Computed values

When HCOOH(ads) on Ir(111) with an initial acetylacetonate coverage of 1.9 per nm² (1.61 nm² cell, acac: acetylacetonate) is calculated with RPBE//rev-vdW-DF2 (remark: the same calculation in rev-vdW-DF2 missed its lab check on clean surfaces), the adsorption energy (negative values indicate binding) is 0.06 eV. We ran r²SCAN+rVV10//rev-vdW-DF2 on CoCl2* + Si* → CoCl* + SiCl* at the Si-terminated (111) facet of CoSi2 with 16.1 Si per nm² already preadsorbed (slab area 1.12 × 10⁻¹⁴ cm² per cell) (remark: this method puts whole depositions too far uphill; it may split as it lands) and found that its ΔE_rxn (species adsorbed separately) is 0.00 eV. When a C atom (in C12H30HfN3; bonded to 2 H, N and C; one of 5 alike) of the adsorbed product of the step O-H* + Hf(NEt2)4 → O-Hf(NEt2)3* + HNEt2 on hydroxylated (-111) surface of monoclinic HfO2 with 2.3 terminal and 2.3 bridging OH groups per nm² (adsorbed at an areal density of 0.76/nm²) is calculated with HSE06 ΔSCF on r²SCAN+rVV10 geometries (remark: not checked against measurements; the product may have lower forms), the core-level C 1s binding-energy shift (relative to C bonded to 2 H, N and C in gaseous Hf(NEt2)4, a mean over 8 such atoms) is -0.12 eV. We ran rev-vdW-DF2 on adsorbed NH3 + adsorbed Br → adsorbed NH2 + adsorbed HBr on Si-terminated Mo5Si3(110) and found that its N-H separation at the saddle point for the dissociating bond is 1.48 Å, its H-Br bond length in the transition state (forming bond) is 1.61 Å, its magnitude of the imaginary frequency at the transition state in the rigid-slab approximation is 637 cm⁻¹, its total net Bader charge of the adsorbed species in the TS geometry is -0.49 e and its ZPE correction to Ea,fwd is -0.18 eV. We ran hybrid DFT (HSE06) on a Si dangling bond (backed by three C) with As in place of the Si near the interface of nitrided SiO2 on the polar faces of 4H-SiC (depth 0.7 Å into 4H-SiC measured from interface 1, the (0001) Si face of 4H-SiC facing nitrided SiO2) (remark: one site in one model) and found that its total spin moment in charge state +2 is 0.00 μ_B, its nearest-neighbour distance of the As atom (As–C), q = +2 is 1.862 Å and its IAO charge on the arsenic atom (q = +2) is 1.20 e. When CHOH* → HCO* + H* on D0₂₃-ZrAl3(110), Al-terminated is calculated with rev-vdW-DF2, the O-H separation at the saddle point for the dissociating bond is 1.23 Å, the magnitude of the imaginary frequency at the transition state in the rigid-slab approximation is 1123 cm⁻¹, the total net Bader charge of the adsorbed species in the TS geometry is -1.72 e and the ZPE correction to Ea,fwd is -0.16 eV. We ran DFT (r2SCAN) on a free-standing 3.11 nm thick (10-10) film of Re (P63/mmc) (26 atomic layers, both faces Re-terminated and cut 0.80 Å above the next layer, 300 K, current along [1-210], by projection on atomic spheres) and found that its fraction of the ballistic conductance carried by layer 25 from the top is 4.2 % and its fraction of the ballistic conductance carried by layer 26 from the top is 5.9 %. We ran DD-PBE0 on HSE06 geometries on the (Te_Si–Ga_Si) defect complex in silicon (Si) (charge 0, spin 1/2, about C3v symmetry, nucleus: Ga with 3 Si at 2.37 Å and 1 Te at 2.72 Å, part of the defect, 4.32 Å from the atom with the most spin) (remark: the cell is far too small for this state; sensitive to the k-mesh) and found that its Voronoi atomic spin population ρ is 0.016 electrons. We ran r²SCAN+rVV10 on tetragonal (P42/nmc) HfO2 with Ca on 3.12% of the cation sites and Ta on 6.25% of the cation sites (stress-free, one quasi-random Hf29Ta2CaO64 cell) (remark: not checked against measurements; the tetragonal cell is distorted, and is tetragonal only on average) and found that its VRH bulk modulus is 238 GPa and its Hill shear modulus, GH is 73 GPa. When aqueous-phase Si–Si bond scission by water (aided by NH3) in the SiH(SiH3)(OH)-SiH3 cluster model of Si (associative attack at 1 molar etchant, with 3 more water molecules included explicitly) is calculated with r²SCAN-D4/SMD//B3LYP-D4 (remark: this method missed its lab check), the ΔG of the reactant complex vs. separated reactants (25 °C) is 5.2 kJ mol⁻¹, the relative Gibbs energy of TS1 (Si-O bond forming and H transfer, 25 °C, separated reactants taken as zero) is 40.4 kJ mol⁻¹, the Gibbs energy change from the separated reactants to the first intermediate (adduct) at 25 °C is 37.8 kJ mol⁻¹, the Gibbs energy change from the separated reactants to transition state 2 (Si–Si bond scission) at 25 °C is 51.8 kJ mol⁻¹, the G_rel of intermediate 2 after bond scission and attachment of a new group to the center (25 °C, reference: separated reactants) is 29.2 kJ mol⁻¹ and the ΔG(separated reactants → H-transfer TS3) at 25 °C is 24.1 kJ mol⁻¹. When substitutional S on the O site near the interface of amorphous HfO2 on monolayer WS2 (1.3 Å deep in the a-HfO2 layer measured from interface 1, bonded to 3 Hf) is calculated with r²SCAN+rVV10 (remark: one site in one model; shallow levels aren't counted; includes a wider rearrangement of the stack), the thermodynamically stable charge state for a Fermi energy at the VBM of single-layer WS2 is 2 e and the net charge of the most stable defect state when the Fermi level is aligned with the CBM of the WS2 monolayer is 0.00 e. When MoO2Cl2 adsorbate on bixbyite In2O3(111) bearing 10.1 F per nm² from fluorination (adsorbed without dissociation, 0.56/nm²) is calculated with RPBE-D3//r²SCAN+rVV10 (remark: not checked against measurements; one of several forms of this termination; at best metastable, as a reacted form is lower in r2SCAN+rVV10), the E_ads (negative for stable adsorption) is -0.80 eV. When a vacancy of O in ZrSiO4 (I41/amd) (charge +1, spin 1/2, about Cs symmetry, nucleus: Zr with 8 O at 2.11 to 2.29 Å, 3.66 Å from the atom with the most spin) is calculated with hybrid DFT (HSE06) (remark: this charge is never the stable one; the isotropic part lacks core polarization), the Zr-91 spin-dipolar hyperfine constant A_dip (A∥ = A_iso + 2A_dip) is -2.19 MHz. We ran r²SCAN+rVV10 on the reaction H2S(g) → SH* + H* (dissociative adsorption; SH goes to the In atom and H to the P atom) at two top atoms that face each other across a trough (bare In and bare P) on clean InP(110) surface (simulation box cross-sectional area: 1.47 nm2) and found that its change in zero-point energy from the adsorbed initial state to the transition state is -0.09 eV, its ΔZPE (separated reactants → transition state) is -0.03 eV, its zero-point energy correction to the adsorption energy before reaction is 0.06 eV and its ΔZPE of reaction from the separated reactants to the product is 0.05 eV. We ran HSE06 + one-dimensional multiphonon theory on the (H_i–In_Zn) defect complex in zinc(II) oxide (ZnO) (spin state with total moment 1 μB for defect charge +1 and 0 μB for defect charge 0, metastable form of the defect at charge +1) (remark: one charge is never the lowest (negative U); the pair isn't bound at some charges; other routes probably dominate; depends on where the coupling is taken; such values missed their lab check badly, and real capture can be far faster) and found that its hole capture cross-section σp at 300 K via direct multiphonon emission, defect charge q = 0 before capture is 1.3e-17 cm², its hole capture cross-section σp at 150 K via direct multiphonon emission, defect charge q = 0 before capture is 1.3e-17 cm², its hole capture cross-section σp at 450 K via direct multiphonon emission, defect charge q = 0 before capture is 1.5e-17 cm², its hole capture coefficient Cp at 300 K by direct multiphonon capture, initial charge state 0 is 1.2e-10 cm³/s and its Ea(σp) near 300 K, q = 0 before capture is 0.01 eV. When a free-standing (010) film of 9 cation layers cut from θ (C2/m) Al2O3 (indexed on a 11.8 × 2.9 × 5.6 Å cell, bare) is calculated with one-shot HSE06 on r²SCAN+rVV10 orbitals and geometries (remark: not checked against measurements; the k-mesh can miss a band edge), the χ (bulk CBM, two-surface average) is 2.78 eV.